Simulation summary

| formula | system | method | remark | result |
|---|---|---|---|---|
| CHCHC adsorbed on Ir(211) precovered with 5.5 O per nm² | 1.09 nm² cell | rev-vdW-DF2 | - | sum of net atomic Bader charges over the adsorbate -0.36 e; adsorption-induced work function change -0.31 eV; highest harmonic wavenumber of the adsorbate 3052 1/cm |
| SiH3(NiPr2) adsorbed on aminated monoclinic HfO2 (001) with surface densities of 3.8 bridging NH2 and 3.8 bridging OH per nm² | adsorbed without dissociation, 0.95/nm² | r2SCAN+rVV10 | the surface is metastable, as it has a lower form | adsorbate charge state from Bader charge analysis (net charge, electron gain negative) 0.02 e; E_vac(after adsorption) − E_vac(before adsorption) -0.40 eV |
| SiMe3(NHSiMe3) adsorbed on Si(100)-(2×1), with one F on each dimer atom | adsorbed without dissociation, 0.85/nm² | r2SCAN+rVV10 | - | adsorbate charge state from Bader charge analysis (net charge, electron gain negative) 0.06 e; E_vac(after adsorption) − E_vac(before adsorption) -0.15 eV |
| H2 adsorbate on Ru(0001) with a preadsorbed Me-amd density of 3.1 nm⁻² | 1.59 nm² cell, Me-amd: N,N'-dimethylacetamidinate | rev-vdW-DF2 | an adsorbed state may be short-lived | sum of net atomic Bader charges over the adsorbate -0.08 e; adsorption-induced work function change -0.12 eV; highest harmonic wavenumber of the adsorbate 2204 1/cm |
| CHOH on Cl-precovered Rh(211) (5.6 Cl/nm²) | slab cell with a surface area of 1.07 nm² | rev-vdW-DF2 | - | sum of net atomic Bader charges over the adsorbate 0.01 e; adsorption-induced work function change -0.11 eV; highest harmonic wavenumber of the adsorbate 3302 1/cm |
| SiH3 adsorbed on Ni/Si-terminated NiSi(111) precovered with 1.3 iPr-amd per nm² | 1.54 nm² cell, iPr-amd: N,N'-diisopropylacetamidinate | rev-vdW-DF2 | - | sum of net atomic Bader charges over the adsorbate -0.08 e; adsorption-induced work function change 0.08 eV; highest harmonic wavenumber of the adsorbate 2118 1/cm |
| Ru(CH3C(CH)C(CH2)CH3) surface species on RuAl(110) whose outermost layer consists of Al and Ru atoms | - | rev-vdW-DF2 | some starts fell apart, so it may be short-lived | sum of net atomic Bader charges over the adsorbate -1.08 e; ΔΦ_ads at an area of 1.01 nm² per adsorbate -0.68 eV; highest harmonic wavenumber of the adsorbate 3035 1/cm |
| SiH2I adsorbed at 4.8 CH3 nm⁻² precoverage on the Si-terminated tetragonal WSi2(112) surface | slab cell with a surface area of 1.24 nm² | rev-vdW-DF2 | the surface itself rearranges | sum of net atomic Bader charges over the adsorbate -0.44 e; adsorption-induced work function change 0.37 eV; highest harmonic wavenumber of the adsorbate 2036 1/cm |